Calculated properties

With a mean-field microkinetic model on optB88-vdW//rev-vdW-DF2 (worse than guessing on published processes), we obtain for the thermal Ir ALD process (precursor: Ir(C2H4)2(C5H5), reactants: O2 then H2, substrate: Ir(111)) (doses: 10 Pa for 2 s then 100 Pa for 10 s then 100 Pa for 10 s, with 5 s purges) (remark: this model missed its lab check; the model has no sink for the precursor's carbon, so any that stays limits growth; no growth of Ir; that may be false, as this functional puts deposition too far uphill; not yet steady) a net Ir GPC at 100 °C of 0.040 atoms/nm². Calculations on the Ir(CH2CHCH2)(CO)3–purge–SiH3CH3–purge sequence for thermal ALD of IrSi on the Si-terminated IrSi(011) substrate (lattice constants b < a < c) (doses: 10 Pa for 2 s then 100 Pa for 10 s, with 5 s purges) with a mean-field microkinetic model on optB88-vdW//rev-vdW-DF2 (worse than guessing on published processes) (remark: this model missed its lab check; growth from the precursor alone may be false; the model has no sink for the precursor's carbon, so any that stays limits growth; self-limited growth, with solid C favoured) yield a net Ir GPC at 200 °C of 1.9 atoms/nm² and a net Si GPC at 200 °C of 2.0 atoms/nm².